{"compound": "the aqueous equilibrium [Cr(C2HO4)(H2O)4]²⁺ ⇌ [Cr(C2O4)(H2O)4]⁺ + H⁺", "system": "ligand, in any protonation state: oxalate", "method": "r2SCAN-D4/SMD//B3LYP-D4 with no outer waters and a literature proton hydration energy", "remark": "the same calculation in ωB97M-V/SMD missed its lab check; the method's mean absolute error on like measurements is 4.0 log units", "acid dissociation exponent at 25 °C": -9.9}